When a (10-10)-oriented hexagonal AlFe3Sc2 surface in P63/mmc, No. 194 (12.9 Å film) is calculated with PBEsol, the mean NN distance is 2.502 angstrom, the slab thickness d between the centres of the outermost atoms is 11.52 angstrom and the min. internuclear distance is 2.205 angstrom.
When a (10-10)-oriented hexagonal AlTi2 surface in P-62m, No. 189 (13.0 Å film) is calculated with r2SCAN, the mean NN distance is 2.753 angstrom, the slab thickness d between the centres of the outermost atoms is 11.65 angstrom and the min. internuclear distance is 2.711 angstrom.